DFT results

crystal; space group; case; theory; result
RbLiCrO₄; P6₃; Hg incorporated on the Li sublattice, 1 in 6; DD-r2SCANH; "calculated largest gap near EF 2.943 eV; calculated energy of the lowest unoccupied state relative to the highest occupied state 2.919 eV; cell spin magnetic moment 1 μ_B; largest on-site spin moment 0.207 μ_B"
TiWN2; P3m1; neutral Ti-on-W antisite (site 1 of 2), 32-atom cell, from the pure elements; r2SCAN+SOC; E_form -2.53 eV
MgZrNi₂; P4/mmm; -; r2SCAN meta-GGA; calculated energy band gap 0.00 eV
wurtzite-derived orthorhombic zinc tin nitride; Pna2₁; -; DFT (PBEsol); cell volume per atom 13.3 Å^3/atom
BaZn2Si2; I4/mmm; -; r2SCAN meta-GGA; ΔHf -0.35 eV per atom
Sb13SeTe21; R3; -; r2SCAN+D3(BJ); largest on-site spin moment 0.144 μ_B
KLiTa₂O₆; R3; -; SevenNet-l3i5+D3(BJ) (machine-learned potential); maximum zone-centre vibrational frequency of the computational cell 926.0 cm⁻¹
Mg₂Eu; -; (101̄0)-cut slab, about 11 Å thick, with Sr for the outermost Eu; r2SCAN meta-GGA; calculated energy band gap 0.00 eV
HfZrCu₂Sn₄; P4mm; neutral interstitial Cu, 32-atom cell; r2SCAN+D3(BJ); DOS near EF (about ±0.4 eV) 0.357 states/eV per atom
Na₂LiScCl₆; R3; -; HSE06 hybrid DFT; "calculated largest gap near EF 5.689 eV; calculated energy of the lowest unoccupied state relative to the highest occupied state 5.689 eV"
Ni7GaP2; I4/mmm; neutral Ni vacancy (12-fold site), 50-atom cell, from the pure elements; r2SCAN meta-GGA; E_form 0.93 eV
SiSbTe2S; P1; -; HSEsol; "optical absorption threshold at 10 per micron 1.730 eV; reflectance (589 nm) 50.27 %; refractive index n (λ = 589 nm) 5.279; extinction coefficient k at 589 nm 1.742; refractive index n (λ = 193 nm) 1.452; extinction coefficient k at 193 nm 2.062"